GGA-PBEsol predicts that CdZnTe2 [R3m] (-2% biaxial strain in the (0001) plane) has a lattice strain perpendicular to the (0001) planes of 1.458 %.
PBE+U gives Eu<sub>3</sub>GaSn<sub>2</sub>Sb [Cmce, no. 64] a net magnetic moment μ of 3.1 μB/atom.